DFT results

c-Si, interstitial O atom next to a substitutional Zn atom, μ_tot(q = -1) = 1 μB, μ_tot(q = -2) = 0 μB by DFT-r2SCAN (remark: the pair isn't bound at some charges; one vibration describes it poorly; such barriers missed their lab check, and real ones can be far lower) -> classical electron-capture energy barrier from the crossing of the configuration-coordinate curves, initial charge -1 0.11 eV, Marcus barrier for electron capture in charge state -1 0.04 eV, E_b (Marcus), hole capture, q = -2 0.21 eV
vapor-phase ligand metathesis of TiF4 with TiCl4 giving TiClF3 and TiCl3F by PW6B95-D3(BJ)//ωB97X-D3(BJ) (remark: not checked against measurements) -> enthalpy of reaction at 298 K 4.6 kJ mol⁻¹
alpha-quartz SiO2, Zr dopant on a Si site next to a Zr dopant on a Si site, overall spin moment 0 μB when the defect charge is 0, 1 μB when it is -1, metastable arrangement when it is 0 by DD-r²SCAN (remark: the same atoms are lower as another defect; the pair isn't bound at some charges) -> (-/0) acceptor level above the valence band 8.61 eV, (-/0) acceptor level below the conduction band 1.97 eV
product complex of the vapor-phase ligand redistribution InF3 + TiCl4 → InClF2 + TiCl3F, S = 0 by ωB97M-V//ωB97X-D3(BJ) (remark: not checked against measurements) -> enthalpy change from the free reactants at 298 K -217.5 kJ mol⁻¹
orthorhombic antipolar Hf0.5Zr0.5O2 (space group No. 61, Pbca) containing titanium on 12.5% of its cation sites, epitaxially strained to the (111) plane of the polar phase at +2% biaxial strain, in its own lowest-energy orientation, single Hf14Zr14Ti4O64 SQS by DFT-PBEsol (remark: not checked against measurements) -> calculated band gap (counting any defect levels) 2.84 eV
pristine Ta(110), O atom (in CO; bonded to C, and to 2 Ta of the surface) of the adsorbed product of the step Mo(CO)6 → Mo(CO)5* + CO*, θ = 0.81 nm⁻² by r²SCAN on r²SCAN+rVV10 geometries (remark: the product may have lower forms) -> initial-state Bader charge of O (no core hole) -1.19 e, Q_Bader of O (final state, incl. core-hole charge) -0.77 e, extra electrons in the adsorbate's Bader volumes with the core hole relative to the ground state (overestimate of charge transfer) 0.78
clean anatase TiO2(101) surface, ordered monolayer of the phosphonic acid C12H24F3O3P (R-PO(OH)2 → RPO3H* + H*, R = 12,12,12-trifluorododecyl, H* on a surface anion) by rev-vdW-DF2 (remark: not checked against measurements; a small difference, which magnifies errors; at one density or more, protons moved, so the layer isn't quite the equation's product) -> reaction energy ΔE_r per molecule inserted into the monolayer (from 3.45 to 3.88 molecules/nm², negative if downhill) -2.6 eV
amorphous oxide of In and Zn in the atomic ratio 2:1, O atom (bonded to 4 In at 2.14 to 2.26 Å), pristine, quenched model 8 by HSE06 on r²SCAN geometries (remark: such values missed their lab check; a learned potential made the glass) -> ¹⁷O quadrupole coupling constant (C_Q) 1.72 MHz